Calculated properties

Compound	Symmetry	System	Method	Atomic volume [Å³ per atom]
GaAlB₃N₅	R3m	at a pressure of 10 GPa	PET-OMAD-S (machine-learned potential)	7.6
Cd₆S₃Se₂Te	C2/m	-	GGA-PBEsol	21.8